Computed values

[WC] Li7TaO6 in R3, +2.4% uniaxial strain along [0001]: total energy per atom referenced to zero strain = 2.172 meV atom⁻¹, uniaxial stress σ (positive in tension) = 3.099 GPa
[LDA] PbCdBr2I2 in C2/m, +2.25% shear strain between [010] and [001]: total energy per atom referenced to zero strain = 0.657 meV atom⁻¹, shearing stress = 0.279 GPa
[PET-MAD-S 1.6 (machine-learned potential)] ordered Cd0.25Zn0.75S in Amm2, -1.6% biaxial strain in the (001) plane: total energy per atom referenced to zero strain = 2.615 meV atom⁻¹, average in-plane normal stress (+ tensile, − compressive) = -1.264 GPa
[r2SCAN] SrPb5Te6 in C2/m, +1.5% biaxial strain in the (010) plane: total energy per atom referenced to zero strain = 3.746 meV atom⁻¹, average in-plane normal stress (+ tensile, − compressive) = 1.103 GPa
[PBEsol] In3BN3P in P3m1, +2% biaxial strain in the (11-20) plane, other dimensions held: total energy per atom referenced to zero strain = 11.77 meV atom⁻¹, average in-plane normal stress (+ tensile, − compressive) = 6.156 GPa
[vdW-DF2] CaS3 in Aea2, -1.5% biaxial strain in the (001) plane: total energy per atom referenced to zero strain = 2.079 meV atom⁻¹, average in-plane normal stress (+ tensile, − compressive) = -0.938 GPa
[r2SCAN+rVV10] hexagonal BN, +2.4% uniaxial strain along [1-100]: total energy per atom referenced to zero strain = 13.36 meV atom⁻¹, uniaxial stress σ (positive in tension) = 20.47 GPa
[r2SCAN] Y3Ru2Ni in P4/mmm, -1% biaxial strain in the (110) plane: total energy per atom referenced to zero strain = 2.224 meV atom⁻¹, average in-plane normal stress (+ tensile, − compressive) = -1.886 GPa
[PBEsol] KRhSe2 in R3m, +1.5% biaxial strain in the (0001) plane: total energy per atom referenced to zero strain = 3.981 meV atom⁻¹, average in-plane normal stress (+ tensile, − compressive) = 1.869 GPa
[PET-OMAD-S (machine-learned potential)] ordered Mg0.2Cd0.8Se in R3m, +2.4% biaxial strain in the (0001) plane: total energy per atom referenced to zero strain = 8.064 meV atom⁻¹, average in-plane normal stress (+ tensile, − compressive) = 1.923 GPa
[PBEsol] BaScLiSSe2 in Cmcm, -1% biaxial strain in the (100) plane: total energy per atom referenced to zero strain = 1.548 meV atom⁻¹, average in-plane normal stress (+ tensile, − compressive) = -1.113 GPa
[MEAM (force field)] TiNi2 in Cmcm, +1% uniaxial strain along [010] (remark: doubtful: it relaxed to a cell whose proportions differ from the given one's by over 8%): total energy per atom referenced to zero strain = 0.599 meV atom⁻¹, uniaxial stress σ (positive in tension) = 1.484 GPa